Computed values

Crystal	Space group	System	Theory	Remark	Result
B on Si's site with added H near the interface of SiO2 on Si(001)	-	3.7 Å into the Si from interface 1	r²SCAN	one site in one model; not checked against measurements	binding energy E_b with respect to a free H atom (E_F at the Si VBM, E_b > 0 if bound) 2.26 eV; E_b vs. free H atom (E_F at Si midgap, positive if bound) 1.88 eV; energy required to remove H as a free atom with E_F at the bottom of the Si conduction band 1.50 eV
substitutional molybdenum on an ruthenium site in a-Ru70Ta30	-	mean over sites	RPBE on r2SCAN geometries	not checked against measurements; a learned potential made the glass	E_sub with μ_Mo and μ_Ru set to the bulk elements 0.30 eV
lone lithium (Li) atom on free-standing pristine graphene, lattice stretched 6% in both in-plane directions	-	where it lands, in a periodic sheet of 72 atoms	r2SCAN+rVV10	-	Φ (atom side) 3.57 eV
gas-phase dissociation ZnEtBr → ZnEt + Br	-	-	ωB97M-V//ωB97X-D3(BJ)	not checked against measurements	bond dissociation energy (BDE) at 0 K 4.03 eV
C	Fd-3m	O on C's site next to a vacancy of C, charge -1, spin 3/2, about Cs symmetry, nucleus: C with 4 C at 1.53 to 1.55 Å, 6.6 Å from the atom with the most spin	PBEsol on HSE06 geometries	the ground state is unsure	¹³C Fermi contact term a 9.77 MHz; dipolar part of the ¹³C hyperfine interaction, (A∥ − A_iso)/2 1.26 MHz; Voronoi atomic spin population ρ 0.030 electrons
ruthenium metal (Ru)	P6_3/mmc	free-standing (10-10) nanofilm (thickness 1.17 nm), 10 atomic layers, both faces Ru-terminated and cut 0.78 Å above the next layer, with 8.7 N atoms/nm² adsorbed in an ordered layer on the top face	PBEsol on rescaled r2SCAN geometries	functionals differ widely on its moments	largest atomic moment, m_max 0.17 μB; minimum local magnetic moment (negative if antiparallel to the largest) 0.00 μB; sum of local magnetic moments per 11-atom cell 0.24 μB
the aqueous conversion of [CeCl(H2O)7]³⁺ (square antiprismatic, singlet) to [CeCl(H2O)8]³⁺ (tricapped trigonal prismatic, singlet)	-	balanced by liquid water	r2SCAN-D4/SMD//B3LYP-D4 with no outer waters	not checked against measurements	standard Gibbs free energy change at 25 °C -3.0 kJ/mol
acetic acid/Ni(111) adsorption system with a clean substrate surface	-	coverage 1.20 per nm², intact	vdW-DF2	the same calculation in r2SCAN+rVV10 missed its lab check	ΔE_ads (negative means binding) -0.52 eV
CH3N(CH3)CH2CHN(CH3)CH3* → CH3N(CH3)CHCHN(CH3)CH3* + H* step on the Ni-terminated δ-Ni2Si(100) slab (axes b < a < c)	-	-	optB88-vdW//rev-vdW-DF2	the same calculation in rev-vdW-DF2 missed its lab check	energy barrier for the surface reaction from the adsorbed initial state 1.00 eV
free-standing (100) slab of antipolar orthorhombic (Pbca) ZrO2 with 6 cation layers	-	indexed on a 10.1 × 5.3 × 5.1 Å cell, at -3% biaxial strain, bare	HSE06 on r2SCAN+rVV10 geometries	not checked against measurements	γ_surf (mean of both faces, relative to the equally strained crystal) 1.78 J/m²; total energy minus that of the strain-free bulk P21/c structure 595.8 meV per cation; bulk energy difference ΔE (equally strained parent crystal minus unstrained monoclinic P21/c) 129.1 meV per cation; absolute electrostatic potential energy difference between the vacuum regions on either side of the slab 0.01 eV
[Ti(C6H4NO2)(OH)3(H2O)] species in an aqueous medium	-	octahedral, singlet, ligand bound by 1 carboxyl O and 1 ring N; ligand, in any protonation state: picolinate	ωB97M-V/SMD//B3LYP-D4 with 12 explicit outer waters	-	intrinsic atomic orbital charge summed over the explicit outer waters 0.08 e
Rh(111) with a terrace Cl coverage of 1.0 nm⁻²	-	etch step *RhCl + *Cl → RhCl2(g) (the Rh is an adatom, and takes Cl from the terrace), 0.99 nm² cell	RPBE//r2SCAN+rVV10	not checked against measurements; its electronic state is in doubt; r2SCAN+rVV10's magnetism here may be an artefact; the open-shell product is less sure	net reaction energy after product desorption 2.55 eV; energy of the desorbed gaseous product relative to its adsorbed state 2.84 eV
amorphous InGaZnO4 of low density (4.75 g/cm³)	-	In atom (bonded to 5 O; 3.74 Å from the defect) at an O vacancy holding two H (charge +2; as one H on metal and a hydroxyl; the missing O was bonded to 2 In, 1 Ga and 1 Zn; nearest metals Zn at 2.0 Å, Ga at 2.1 Å, In at 2.6 Å, In at 2.7 Å and Ga at 3.3 Å)	LAK on r2SCAN geometries	such values missed their lab check, which had only other elements; a learned potential made the glass	indium-115 quadrupolar coupling C_Q 218 MHz
MgO	Fm-3m	F on O's site, charge +1, no free-carrier scattering, 1e20 defects/cm³	HSE06 (partly with r2SCAN force constants) + T-matrix and Boltzmann transport	the same calculation in r2SCAN missed its lab check on dopants that give free carriers; the defect's scattering is probably a little low	lattice thermal conductivity κ_L at 200 K 79.1 W/m-K; lattice thermal conductivity κ_L at 400 K 36.6 W/m-K; lattice thermal conductivity κ_L at 600 K 23.2 W/m-K
O2CH → HCO + O (gas phase)	-	parent molecule: the neutral radical of the formato ligand	CCSD(T)//ωB97X-D3(BJ)	not checked against measurements	bond dissociation energy (BDE) at 0 K 4.12 eV
TiN(111), with a full layer of O in the places of the next N, and H on one O in three	-	etch step *Ti + *OH + HF(g) → *Ti-F + H2O(g) (HF turning OH into H2O), 0.93 nm² cell	r2SCAN+rVV10	not checked against measurements	adsorption energy of the reactant in the initial state, negative when bound -0.68 eV; ΔE_rxn (separated reactants → separated products) -0.11 eV; energy of reaction from the isolated reactants to the adsorbed products, without desorption -0.76 eV; energy of the desorbed gaseous product relative to its adsorbed state 0.65 eV
Y in place of Hf at the 180° domain wall on (010) in polar orthorhombic (Pca21) Hf0.5Zr0.5O2	-	with the tetragonal pattern kept and the polar layers in register, cations ordered in planes that alternate along c, at +1% biaxial strain across the polar axis, charge -1, defect at (0, 0, 0) of the non-polar parent's cell, one defect per 53 Å² of wall	r2SCAN on r2SCAN+rVV10 geometries	not checked against measurements; uncorrected for its images' field, which can attract the wall	defect–domain-wall binding energy (positive = attractive) 0.002 eV; absolute value of the defect energy difference between the two domains 0.001 eV
clean W(110)	-	bis(tert-butylimido)bis(dimethylamido)molybdenum adsorbed on a full inhibitor layer of (dimethylamino)trimethylsilane (bound by SiMe3(NMe2) → SiC5H14N* + ½ H2; 2.0 per nm²), less one molecule per cell,, 1.48 nm² cell	transition-state theory on rev-vdW-DF2//r2SCAN+rVV10	not checked against measurements; the inhibitors move aside, over an unknown barrier; with estimated vibrations	Arrhenius E_des for intact molecular desorption at 250 °C 2.86 eV; decadic logarithm of the molecular desorption rate constant in s⁻¹ at 150 °C -10.6; decadic logarithm of the molecular desorption rate constant in s⁻¹ at 250 °C -4.0; decadic logarithm of the molecular desorption rate constant in s⁻¹ at 350 °C 0.4
low-cristobalite SiO2 (101) facet terminated by single silanols at 4.9/nm²	-	Cl atom (in Cl3HHfInO2; bonded to Hf; one of 2 alike) of the adsorbed product of the step In-O-H* + HfCl4 → In-O-HfCl3* + HCl (earlier: InMe3 binds at O-H and loses Me as CH4, then H2O replaces the grafted group's Me with OH, releasing CH4 (twice)), coverage 0.61 per nm²	r2SCAN on r2SCAN+rVV10 geometries	the product may have lower forms	Bader charge on Cl in the ground state -0.64 e; Bader charge on Cl in the core-hole state, including the charge of the hole 0.09 e; adsorbate's uptake of Bader electrons in response to core ionisation (overstates the charge transfer) 0.09; initial-state Cl 2p3/2 CLS range over like atoms (max − min) 0.06 eV
amorphous Si3N4 with 4.3 NH2 and 4.3 NH per 100 Å² of surface	-	reaction N-H* + Hf(NO3)4 → N-Hf(NO3)3* + HNO3, 1.16 nm² cell	HSE06-D3(BJ)//r2SCAN+rVV10	r2SCAN+rVV10 missed its lab check on barriers; crowded by its periodic images; its edge-sharing tetrahedra may be unusually reactive; one patch of a glass that a learned potential made; the slab has a lower form	activation energy from the adsorbed state 1.06 eV; transition-state energy relative to the separated reactants -0.79 eV
amorphous In-Ga-Zn oxide (In:Ga:Zn = 2:1:2)	-	O atom (neighbours In at 2.05 Å (which has 5 O), In at 2.08 Å (5 O), In at 2.15 Å (6 O)), defect-free, quenched sample 3	r2SCAN ΔSCF	not checked against measurements; a learned potential made the glass	O 1s chemical shift in binding energy, referenced to the average of all O sites in the defect-free film -0.33 eV
CH4 adsorbed at a hydroxylated wurtzite ZnO(0001) surface bearing 5.6 OH in bridging sites per nm²	-	coverage 0.92 per nm², intact	r2SCAN+rVV10	the slab has an unscreened polarization field	surface distortion energy 0.00 eV; deformation energy of the adsorbate 0.00 eV; interaction energy of adsorbate and substrate frozen in their adsorbed geometries -0.24 eV; adsorption energy contribution from nonlocal vdW correlation -0.14 eV; zero-point energy change upon adsorption (ΔZPE) 0.03 eV; top harmonic vibrational wavenumber of the adsorbate 3125 cm-1
P in place of one Cu atom 5.4 Å below the Cu(100) surface	-	-	RPBE on rescaled rev-vdW-DF2 geometries	the same calculation in rev-vdW-DF2 missed its lab check on pure metals	substitution energy of P for Cu (P referenced to gas-phase PH3 minus 3/2 H2, Cu to solid Cu) 0.28 eV
InGaZnO4 in the R3m structure with 11.1% Ce occupancy of the Ga positions (dopant density 1.4×10²¹ cm⁻³)	-	crystal with Ga and Zn in separate layers, periodic array of neutral dopants, at the undoped r2SCAN lattice, no spin-orbit coupling	r²SCAN	the same calculation in HSE06 missed its lab check; dopant states pin the Fermi level, so the carrier count is an estimate	computed E_g(doped) − E_g(undoped), taken between host-like band edges 0.109 eV
reaction Ni(iPr-dad)2* → Ni(iPr-dad)* + iPr-dad* on Ni/Si-terminated NiSi(111)	-	iPr-dad: 1,4-diisopropyl-1,4-diazabutadiene	RPBE//rev-vdW-DF2	the path may rise further; only an estimate, as no saddle converged; the reactant is unbound in this method, so this means little	energy barrier for the surface reaction from the adsorbed initial state 0.34 eV
amorphous oxide with a metal composition of In:Ga:Zn = 1:3:2	-	In atom (bonded to 6 O at 2.10 to 2.40 Å), defect-free, quenched sample 3	r²SCAN	such values missed their lab check, which had only other elements; a learned potential made the glass	indium-115 quadrupolar coupling C_Q -177 MHz; electric-field-gradient (EFG) asymmetry η 0.52
vacancy-compensated Tb-doped HfO2 (monoclinic, P21/c) with 12.5% Tb on cation sites and 3.12% vacancies on O sites	-	stress-free, one quasi-random Hf28Tb4O62 cell	GGA-PBEsol	-	ε_r^S (static, mean) 18.2; lowest principal static κ at fixed strain 15.7; ε_2^S (static, ε_1^S ≤ ε_2^S ≤ ε_3^S, principal values) 18.6; maximum principal value of the clamped static dielectric tensor (constant strain) 20.3
5-layer stack of MoS2 in AbA BcB CaC BcB CaC stacking	-	sites lettered from the bottom, anions in capitals	optB86b-vdW	not checked against measurements	cell parameter a (kept at the isolated-layer value) 3.161 angstrom; interlayer adhesion energy per interface 25.23 meV Å⁻²; dipole potential step (upper vacuum relative to lower vacuum) -119.3 mV; out-of-plane 2D polarization (positive upward) -1.056 pC/m
reaction MoCl5(g) + 5/2 chd(g) → Mo(s) + 5/2 C6H6(g) + 5 HCl(g)	-	chd: 1,3-cyclohexadiene	ωB97M(2) with measured sublimation enthalpies	the same calculation in ωB97M-V missed its lab check	ΔH_298K for the reaction -1.29 eV
the gas-phase reaction Si(NMe2)(OH)3 → Si(NMe2)(OH)2 + OH	-	-	a collision-limit estimate on CCSD(T)//PBE0-D3(BJ)	not checked against measurements	upper-limit estimate of log10(k_∞ / s⁻¹) at T = 200 °C -44.2; upper-limit estimate of log10(k_∞ / s⁻¹) at T = 300 °C -33.4; upper-limit estimate of log10(k_∞ / s⁻¹) at T = 400 °C -25.7
freestanding HfO2 membrane with (110) faces and 8 cation layers, derived from the polar oIII polymorph (Pca2_1)	-	polar axis c, with 1 × (O added as a peroxide) on each face per 36 Å² cell	r2SCAN+rVV10	not checked against measurements; rough	E(triplet) − E(singlet) 3.5 eV
silicon (Si)	-	substitutional B neighboring a Fe interstitial defect, charge 0, spin 3/2, about C3v symmetry, nucleus: Si with 4 Si at 2.36 to 2.47 Å and 1 Fe at 2.41 Å, 2.41 Å from the atom with the most spin, mean of 3 alike	DD-PBE0 on HSE06 geometries	-	Voronoi atomic spin population ρ 0.074 electrons